Computed values

* ordered In$_{0.8}$Ga$_{0.2}$As [I-4, no. 82], at the lattice parameters of In$_{4}$GaP$_{5}$: r2SCAN G$_{H}$ 31.71 GPa, Young's modulus E in the Hill approximation 85.58 GPa, C11 129.3 GPa, C12 72.79 GPa, C13 81.79 GPa
* ordered Mg$_{0.5}$Cd$_{0.5}$BeTe$_{2}$ [P3m1, no. 156]: SevenNet-l3i5+D3(BJ) (machine-learned potential) G$_{H}$ 14.69 GPa, Young's modulus E in the Hill approximation 39.24 GPa, C11 57.18 GPa, C12 30.11 GPa, C13 24.18 GPa, C33 90.16 GPa
* MnFe$_{6}$Ge [P-6m2, no. 187]: SevenNet-0 (machine-learned potential) G$_{H}$ 39.06 GPa, Young's modulus E in the Hill approximation 104.5 GPa, C11 156.6 GPa, C12 114.2 GPa, C13 47.17 GPa, C33 238.6 GPa
* CsAuHgSe2 [Cmme], on the lattice of CsAuHgS2: PBEsol G$_{H}$ 8.64 GPa, Young's modulus E in the Hill approximation 23.65 GPa, Poisson's ratio (Hill) 0.368, longitudinal acoustic velocity (polycrystalline average) 2.260 km/s, S-wave velocity of the polycrystalline material 1.033 km/s
* Au$_{3}$Zn [Immm, no. 71]: MACE-MPA-0 (machine-learned potential) G$_{H}$ 18.48 GPa, Young's modulus E in the Hill approximation 52.77 GPa, Poisson's ratio (Hill) 0.428, longitudinal acoustic velocity (polycrystalline average) 3.054 km/s, S-wave velocity of the polycrystalline material 1.083 km/s, elastic Debye temperature θ$_{D}$ 141.7 K
* HgGa2O2Se2 [P1]: r2SCAN G$_{H}$ 22.50 GPa, Young's modulus E in the Hill approximation 58.98 GPa, Poisson's ratio (Hill) 0.311, longitudinal acoustic velocity (polycrystalline average) 3.617 km/s, S-wave velocity of the polycrystalline material 1.895 km/s
* NaBaTiBiO6 [F-43m, cubic]: MACE-MPA-0 (machine-learned potential) G$_{H}$ 74.21 GPa, Young's modulus E in the Hill approximation 186.3 GPa, C11 247.8 GPa, C12 66.16 GPa, C44 64.81 GPa, Poisson's ratio (Hill) 0.255
* Ta$_{2}$Co$_{2}$Al [P4/mbm, no. 127]: PET-OMat-S (machine-learned potential) G$_{H}$ 78.49 GPa, Young's modulus E in the Hill approximation 207.0 GPa, C11 246.5 GPa, C12 156.4 GPa, C13 154.7 GPa, C33 290.8 GPa
* Hg3SnS4 [Pm-3m]: PET-MAD-S 1.6 (machine-learned potential) G$_{H}$ 19.48 GPa, Young's modulus E in the Hill approximation 53.39 GPa, C11 90.38 GPa, C12 57.89 GPa, C44 21.99 GPa, Poisson's ratio (Hill) 0.370
* Sr2InBi5 [I4/mmm]: PET-OMat-S (machine-learned potential) G$_{H}$ 10.75 GPa, Young's modulus E in the Hill approximation 29.53 GPa, C11 51.27 GPa, C12 34.58 GPa, C13 32.71 GPa, C33 48.51 GPa
* CdHg3STe3 [Amm2], on the lattice of MgHg3STe3: PBEsol G$_{H}$ 13.00 GPa, Young's modulus E in the Hill approximation 35.65 GPa, Poisson's ratio (Hill) 0.371, longitudinal acoustic velocity (polycrystalline average) 2.940 km/s, S-wave velocity of the polycrystalline material 1.330 km/s, elastic Debye temperature θ$_{D}$ 140.8 K
* ordered Hg$_{0.25}$Zn$_{0.75}$S$_{0.75}$Te$_{0.25}$ [R3m, no. 160]: Stillinger-Weber (force field) G$_{H}$ 24.28 GPa, Young's modulus E in the Hill approximation 67.15 GPa, C11 143.7 GPa, C12 79.16 GPa, C13 79.23 GPa, C33 108.1 GPa